Simulation summary

DFT (LDA) run on AlBN2 (space group P3m1, no. 156), Ge-on-B substitution, 1 in 9 (remark: doubtful: the moment doesn't fit the electron count, so bands are partly filled on this k-mesh) finished: calculated largest energy gap near the Fermi level = 2.146 eV, calculated HOMO-LUMO energy gap ΔE_HL = 0.000 eV
MS-B86bl run on Zn2Sr2Sb2O (space group P6_3/mmc, no. 194), neutral Sr self-interstitial, 42-atom cell (remark: doubtful) finished: total spin moment per cell = 0.433 μ_B, highest spin moment of any atom = 0.008 μ_B
DFT-PBEsol run on ZnPt6W (space group P4/mmm, no. 123), neutral vacancy on the Zn sublattice, 32-atom cell, from the pure elements finished: formation energy = 1.9 eV
DFT-PBEsol run on InSrN (space group P4/nmm, no. 129) finished: enthalpy of formation = -0.5 eV/atom
DFT-PBEsol run on MgCdZnHgS4 (space group I-4) finished: m_h* (harmonic average over directions) = 0.423 m_0, shear modulus (VRH average) = 20.48 GPa, VRH Young's modulus = 55.52 GPa, ω_max(Γ) of the simulation cell = 351.3 cm-1, mixing energy relative to MgCdHg2S4 and MgCdZn2S4 in the I-42m structure = -3.977 meV/atom, Poisson's ratio (Voigt–Reuss–Hill average) = 0.356
DFT-PBEsol run on CoMnGe (space group P6_3/mmc, no. 194), vanadium-on-Mn substitution, 8.33% V (remark: doubtful) finished: lattice constant a = 4.026 Å, cell parameter along the c axis = 5.028 Å, average distance from the dopant site to its 14 nearest neighbors = 2.624 Å, ΔV_atom/V_atom = 0.412 %
DFT-r2SCAN run on monoclinic HfO2 (110) surface (space group P2_1/c, no. 14), 3.6 Å film finished: VBM depth below vacuum = 6.8 eV
DFT-HSE06 run on Mo2Nb (110) surface (space group I4/mmm, no. 139), 9.0 Å film finished: E_vac − E_F = 4.4 eV
DFT-r2SCAN run on Ni2Ba3O6 (101) surface (space group I4/mmm, no. 139), 3.8 Å film finished: surface energy per unit area = 0.8 J/m²
SG4 run on L12 AgPt3 (space group Pm-3m, no. 221), vanadium-on-Ag substitution, 1 in 8 (remark: doubtful) finished: substitutional energy = -2.4 eV
PBEsol+DMFT run on PVS4 (space group P-1, no. 2), neutral S self-interstitial, 36-atom cell finished: maximum dynamically screened moment of a d shell in the paramagnetic state = 1.404 μ_B, max. d-shell μ_inst = 2.162 μ_B
DFT-r2SCAN run on USi3 (space group Pm-3m, no. 221), Lu-on-U substitution, 1 in 8 finished: substitutional energy = 0.5 eV
B1WC run on half-Heusler PtTiGe, Rh-on-Ge substitution, 1 in 8 finished: calculated largest energy gap near the Fermi level = 0.296 eV, calculated HOMO-LUMO energy gap ΔE_HL = 0.000 eV
DFT (LDA) run on Pd6Ba2SiP (space group R-3m, no. 166) finished: mean density of states in a window of roughly ±0.4 eV centred on E_F = 0.362 states/eV per atom
DFT-PBEsol run on BiLi2RbCl6 (11-20) surface (space group R-3, no. 148), 9.9 Å film finished: average nearest-neighbour interatomic distance = 2.520 Å, film thickness (nucleus to nucleus) = 8.684 Å, minimum atomic pair distance r_min = 2.247 Å
DFT-HSE06 run on Zn2Au3Cu3Ba8 (space group Fmm2, no. 42) finished: enthalpy of formation = -0.3 eV/atom
DFT-PBEsol run on ZrPt6Al (space group P4/mmm), neutral Pt vacancy (next to 4 Al and 8 Pt), 32-atom cell finished: mean density of states in a window of roughly ±0.4 eV centred on E_F = 0.426 states/eV per atom
DD-r²SCANH run on TiAl4GeO10 (space group Amm2, no. 38), neutral Ti-on-Al antisite (site 2 of 2), 48-atom cell (remark: doubtful) finished: calculated largest energy gap near the Fermi level = 3.248 eV
MS-PBEl run on ZrVSe4 (space group P2/m) finished: mean density of states in a window of roughly ±0.4 eV centred on E_F = 0.386 states/eV per atom, spin polarization near E_F = 66.03 %, highest spin moment of any atom = 1.449 μ_B
DFT (LDA) run on AlGa3InSb5 (space group P1, no. 1), neutral vacancy on the Sb sublattice (next to 2 Ga and 2 In), 30-atom cell, from the pure elements (remark: doubtful: it includes the strain energy of another functional's geometry) finished: formation energy = 2.4 eV
PET-OMAD-S (machine-learned potential) run on InTi2S (11-20) surface (space group R3m, no. 160), 5.0 Å film finished: surface energy per unit area = 1.3 J/m²
DFT-HSE06 run on Zn3Zr2Hf (110) surface (space group P4/mmm, no. 123), 9.3 Å film finished: mean density of states in a window of roughly ±0.2 eV centred on E_F = 0.503 states/eV per atom
GAM run on RuI3 (space group P6_3/mcm, no. 193), Fe-on-Ru substitution, 1 in 6 finished: mean density of states in a window of roughly ±0.4 eV centred on E_F = 1.003 states/eV per atom, spin polarization near E_F = -4.80 %, total spin moment per cell = 4.862 μ_B, highest spin moment of any atom = 3.474 μ_B
DFT-HSE06 run on BaVAsO6 (space group P312), (11-20) surface, 5.0 Å film finished: electron affinity = 4.1 eV
DFT-HSE06 run on Al3ZnAg4La2 (space group C222, no. 21), neutral La self-interstitial, 30-atom cell finished: mean density of states in a window of roughly ±0.4 eV centred on E_F = 0.452 states/eV per atom
DFT-HSE06 run on Al5Pd4Mn (space group P4/mmm, no. 123) (remark: doubtful: it includes the strain energy of another functional's geometry) finished: enthalpy of formation = -0.9 eV/atom
vdW-DF2 run on Ag2CaBaAs2 (space group P-3m1, no. 164), Zn-on-Ag substitution, 12.5% Zn finished: calculated HOMO-LUMO energy gap ΔE_HL = 0.000 eV
DFT-HSE06 run on HfNi2Si2 (space group I4/mmm), Pb substituting for Ni, 25% Pb finished: mean density of states in a window of roughly ±0.4 eV centred on E_F = 0.258 states/eV per atom
DFT-HSE06 run on ordered PbSe0.75Te0.25 (space group I4/mmm, no. 139), neutral Se-on-Te antisite, 32-atom cell finished: calculated largest energy gap near the Fermi level = 0.707 eV, calculated HOMO-LUMO energy gap ΔE_HL = 0.707 eV
DFT-r2SCAN run on SrTeO4 (space group Pbcn, no. 60) finished: enthalpy of formation = -2.0 eV/atom
DFT-r2SCAN run on SnGa2Pt7 (space group I4/mmm, no. 139) finished: lattice constant a = 4.065 Å, cell parameter along the c axis = 19.81 Å, density = 16.47 g/cm³, average nearest-neighbour interatomic distance = 2.583 Å, minimum atomic pair distance r_min = 2.510 Å
SevenNet-0 (machine-learned potential) run on NiRhYB2C (space group I-4m2, no. 119), neutral C self-interstitial, 30-atom cell, from the pure elements finished: formation energy = 1.8 eV